Formula	Symmetry	Theory	Result
cubic PtNiMg2(111) surface	#225	r2SCAN	γ_surf 1.49 J/m^2
trigonal Ti3Ga2O8	#164	r2SCAN	magnetic moment 0.00 μB/atom